Calculated properties

| Compound | Space group | Theory | Result |
|---|---|---|---|
| Y3Mg2RhIr2Sn | Amm2 | r2SCAN | elastic tensor component C11 131 GPa; elastic tensor component C12 90.3 GPa; elastic tensor component C13 81.7 GPa; elastic tensor component C22 139 GPa; elastic tensor component C23 79.0 GPa; elastic tensor component C33 145 GPa |
| cubic Ni9S8 | Fm-3m, cubic | r2SCAN | logarithmic volume derivative of the magnetic moment 0.15; bulk modulus 103 GPa |
| monoclinic La8AuIn2 | C2/m, monoclinic | r2SCAN | maximum ρλ over the transport axes 39.8 ×10⁻¹⁶ Ω m² |
| FrRuCl6 | R-3m | r2SCAN+rVV10 | magnetization M 0.00 μB/atom |
| Sc4Ru2RhIn | R-3m | r2SCAN | Re εr at 633 nm wavelength -2.1; Im(ε) at 633 nm 13 |
| orthorhombic Rb5SmO4 | Pmmn, orthorhombic | r2SCAN+rVV10 | average QTAIM charge of Rb 0.79 e; average QTAIM charge of Sm 1.93 e; average QTAIM charge of O -1.47 e |
| La2RhIrAl4 | Amm2 | r2SCAN | N_5d(EF) of La in states/(eV·La atom) 0.89; N_4f(EF) of La in states/(eV·La atom) 0.076; N_4d(EF) of Rh in states/(eV·Rh atom) 0.31; N_5d(EF) of Ir in states/(eV·Ir atom) 0.36; N_3p(EF) of Al in states/(eV·Al atom) 0.44 |
| FeCo2Ir | P4/mmm | r2SCAN | reflectance at 450 nm 61 %; reflectance at 550 nm 64 %; reflectance at 633 nm 66 %; reflectance at 650 nm 66 % |
| orthorhombic La2Pd3Ge | Fmmm, orthorhombic | r2SCAN | cell volume per atom 22.8 Å^3/atom |
| monoclinic Ho2CrO6 | C2/c, monoclinic | r2SCAN | cell volume per atom 12.0 Å^3/atom |
| Sr3TiVO7 | I4mm | r2SCAN+U | magnitude of the V quadrupole coupling constant 7.74 MHz; highest V NQR frequency 1.66 MHz |
| trigonal Sr2Cu4AlSi | P-3m1, trigonal | r2SCAN | EFG Vzz (Sr) -7.67 ×10²¹ V/m²; Sr-site field-gradient asymmetry parameter 0.00; magnitude of the Sr quadrupole coupling constant 56.5 MHz; highest Sr NQR frequency 9.42 MHz; EFG Vzz (Al) 4.07 ×10²¹ V/m²; Al-site field-gradient asymmetry parameter 0.00 |